{"compound": "trigonal KIrTe₂S₆", "space_group": "P3̄", "method": "r²SCAN", "volumetric mass density [g/cc]": 3.72, "energy of cohesion [eV/atom]": 3.42}
{"compound": "tetragonal URh₂Ge₂", "space_group": "P4/nmm", "method": "r²SCAN", "volumetric mass density [g/cc]": 10.98, "energy relative to the most stable decomposition products [meV per atom]": -25, "energy of cohesion [eV/atom]": 5.53, "Fermi-level density of states [per eV per atom]": 0.79}
{"compound": "monoclinic Na₃MoF₆", "space_group": "P2₁/c", "method": "r2SCAN+U", "volumetric mass density [g/cc]": 3.53, "energy relative to the most stable decomposition products [meV per atom]": -27}
{"compound": "rock salt yttrium monoantimonide", "space_group": "Fm3̄m", "method": "r²SCAN", "volumetric mass density [g/cc]": 5.85, "energy relative to the most stable decomposition products [meV per atom]": -307, "energy of cohesion [eV/atom]": 4.73, "Fermi-level density of states [per eV per atom]": 0.11, "experiment": "density = 5.97 g/cm³ (cubic), cohesive energy = 911 kJ/mol (heats of formation)"}